Formula	Symmetry	Functional	ΔEf [eV/atom]
F3MnNa	Pnma	vdW-DF-cx	-2.6